DFT results

formula & space group & theory & formation energy from the elements [eV atom⁻¹] \\
\hline
C10H14N2O4Se & P21 & r²SCAN+rVV10 & -0.34 \\